Calculated properties

## YAgGe (space group #216), at 600 K
DFT (r2SCAN) results
frequency ω at which the normalized cumulative κL reaches 50%: 32 cm⁻¹
frequency ω at which the normalized cumulative κL reaches 90%: 99 cm⁻¹

## Ba4Nb2TeO12 (space group #160), at 600 K
DFT (r2SCAN) results
frequency ω at which the normalized cumulative κL reaches 50%: 54 cm⁻¹
frequency ω at which the normalized cumulative κL reaches 90%: 195 cm⁻¹

## Ag4MnGe2S7 (space group #9), at 300 K
DFT (r2SCAN) results
frequency ω at which the normalized cumulative κL reaches 50%: 20 cm⁻¹
frequency ω at which the normalized cumulative κL reaches 90%: 102 cm⁻¹

## MgSeO4 (space group #64), at 300 K
DFT (r2SCAN) results
frequency ω at which the normalized cumulative κL reaches 50%: 70 cm⁻¹
frequency ω at which the normalized cumulative κL reaches 90%: 281 cm⁻¹

## ZnVSiO5 (space group #2), at 300 K
r2SCAN+U results
frequency ω at which the normalized cumulative κL reaches 50%: 73 cm⁻¹
frequency ω at which the normalized cumulative κL reaches 90%: 316 cm⁻¹

## GaAl7N8 (space group #8), at 600 K
DFT (r2SCAN) results
frequency ω at which the normalized cumulative κL reaches 50%: 115 cm⁻¹
frequency ω at which the normalized cumulative κL reaches 90%: 347 cm⁻¹

## CuAlSnSe4 (space group I-4), at 600 K
r2SCAN+rVV10 results
frequency ω at which the normalized cumulative κL reaches 50%: 31 cm⁻¹
frequency ω at which the normalized cumulative κL reaches 90%: 57 cm⁻¹

## NaSr3RuO6 (space group #167), at 600 K
DFT (r2SCAN) results
frequency ω at which the normalized cumulative κL reaches 50%: 64 cm⁻¹
frequency ω at which the normalized cumulative κL reaches 90%: 173 cm⁻¹

## Ti2V4O9 (space group #165), at 600 K
r2SCAN+U results
frequency ω at which the normalized cumulative κL reaches 50%: 89 cm⁻¹
frequency ω at which the normalized cumulative κL reaches 90%: 238 cm⁻¹

## Li2CaGeO4 (space group #121), at 600 K
DFT (r2SCAN) results
frequency ω at which the normalized cumulative κL reaches 50%: 107 cm⁻¹
frequency ω at which the normalized cumulative κL reaches 90%: 349 cm⁻¹

## In2CrTe4 (space group #164), at 300 K
r2SCAN+rVV10 results
frequency ω at which the normalized cumulative κL reaches 50%: 33 cm⁻¹
frequency ω at which the normalized cumulative κL reaches 90%: 59 cm⁻¹

## AgAsTeO6 (space group P-31c), at 600 K
DFT (r2SCAN) results
frequency ω at which the normalized cumulative κL reaches 50%: 157 cm⁻¹
frequency ω at which the normalized cumulative κL reaches 90%: 372 cm⁻¹

## Ta3S2 (space group #39), at 300 K
DFT (r2SCAN) results
frequency ω at which the normalized cumulative κL reaches 50%: 56 cm⁻¹
frequency ω at which the normalized cumulative κL reaches 90%: 131 cm⁻¹

## Pt3In2 (space group #194), at 600 K
DFT (r2SCAN) results
frequency ω at which the normalized cumulative κL reaches 50%: 36 cm⁻¹
frequency ω at which the normalized cumulative κL reaches 90%: 103 cm⁻¹

## NaCdSb (space group #62), at 300 K
r2SCAN+rVV10 results
frequency ω at which the normalized cumulative κL reaches 50%: 28 cm⁻¹
frequency ω at which the normalized cumulative κL reaches 90%: 76 cm⁻¹

## ScInS3 (space group P21/m), at 300 K
r2SCAN+rVV10 results
frequency ω at which the normalized cumulative κL reaches 50%: 43 cm⁻¹
frequency ω at which the normalized cumulative κL reaches 90%: 191 cm⁻¹

## Ti3O5 (space group #12), at 300 K
r2SCAN+U results
frequency ω at which the normalized cumulative κL reaches 50%: 91 cm⁻¹
frequency ω at which the normalized cumulative κL reaches 90%: 297 cm⁻¹

## Cr2UO6 (space group #162), at 600 K
r2SCAN+U results
frequency ω at which the normalized cumulative κL reaches 50%: 82 cm⁻¹
frequency ω at which the normalized cumulative κL reaches 90%: 253 cm⁻¹

## Ga2SiO4F2 (space group #62), at 300 K
DFT (r2SCAN) results
frequency ω at which the normalized cumulative κL reaches 50%: 69 cm⁻¹
frequency ω at which the normalized cumulative κL reaches 90%: 130 cm⁻¹

## α-KGdW2O8, at 300 K
DFT (r2SCAN) results
frequency ω at which the normalized cumulative κL reaches 50%: 54 cm⁻¹
frequency ω at which the normalized cumulative κL reaches 90%: 385 cm⁻¹

## Fe2TiO5 (space group Cmcm), at 600 K
r2SCAN+U results
frequency ω at which the normalized cumulative κL reaches 50%: 71 cm⁻¹
frequency ω at which the normalized cumulative κL reaches 90%: 264 cm⁻¹

## LaCrSeO6 (space group #163), at 600 K
r2SCAN+U results
frequency ω at which the normalized cumulative κL reaches 50%: 81 cm⁻¹
frequency ω at which the normalized cumulative κL reaches 90%: 346 cm⁻¹

## Sr2Cu(BO3)2 (space group C2/m), at 300 K
DFT (r2SCAN) results
frequency ω at which the normalized cumulative κL reaches 50%: 70 cm⁻¹
frequency ω at which the normalized cumulative κL reaches 90%: 212 cm⁻¹

## Sr2PdSn2O8 (space group #12), at 600 K
DFT (r2SCAN) results
frequency ω at which the normalized cumulative κL reaches 50%: 57 cm⁻¹
frequency ω at which the normalized cumulative κL reaches 90%: 149 cm⁻¹